At the PBEsol level, TiReSeTe3 (P3m1) shows a mean density of states in a window of roughly ±0.2 eV centred on EF of 0.613 states/eV per atom.